Simulation summary

At the r²SCAN+U with independent particles and HSE06's gap, where absorption reaches 1 per μm level, VWO4 (space group P-1) (gap: HSE06, wavelength: 589, thickness: 500) (remark: by direct transitions alone, 0.14 eV above the indirect gap) shows a photon energy at which the absorption coefficient reaches 1 μm⁻¹ of 1.37 eV.
According to r²SCAN+rVV10 with independent particles and HSE06's gap, where absorption reaches 1 per μm, NbAlO₃ (space group P6̄m2) (remark: by direct transitions alone, 0.43 eV above the indirect gap) has a photon energy at which the absorption coefficient reaches 1 μm⁻¹ of 2.62 eV.
At the r²SCAN with independent particles and HSE06's gap, where absorption reaches 1 per μm level, IrGaPtSiS₂ (space group P2₁) (gap: own, wavelength: 248, thickness: 500) (remark: by direct transitions alone, 0.08 eV above the indirect gap) shows a photon energy at which the absorption coefficient reaches 1 μm⁻¹ of 1.71 eV.
At the r²SCAN+U with independent particles and r²SCAN+U's gap, where absorption reaches 1 per μm level, FeNdBa₂O₆ (space group Fm3̄m) (remark: 0.34 eV above the gap) shows a photon energy at which the absorption coefficient reaches 1 μm⁻¹ of 1.32 eV.
At the r²SCAN with independent particles and HSE06's gap, where absorption reaches 1 per μm level, B1 BaO shows a photon energy at which the absorption coefficient reaches 1 μm⁻¹ of 3.56 eV.
According to r²SCAN with independent particles and r²SCANh's gap, where absorption reaches 1 per μm, ZnTiSb₂ (space group I4̄2d) (gap: own, wavelength: 589, thickness: 500) (remark: by direct transitions alone, 0.37 eV above the indirect gap) has a photon energy at which the absorption coefficient reaches 1 μm⁻¹ of 1.47 eV.
According to an independent-particle absorption spectrum (r²SCAN, shifted to HSE06's gap), ZrYBaRb₃Sb₄ (space group P1) has a photon energy at which the absorption coefficient reaches 1 μm⁻¹ of 1.34 eV, an IPA birefringence Δn(0) in the static limit of 0.389, a variation of the optical absorption onset with polarisation of 0.59 eV, an index of refraction n(λ → ∞) at the independent-particle level of 2.66, an ε_∞ (IPA) of 7.09 and a maximum theoretical power conversion efficiency (PCE) of a solar absorber layer 100 nm thick of 22.3 %.
At the r²SCAN+rVV10 with independent particles and HSE06's gap, where absorption reaches 1 per μm level, γ-InSe (space group R3m) shows a photon energy at which the absorption coefficient reaches 1 μm⁻¹ of 1.25 eV.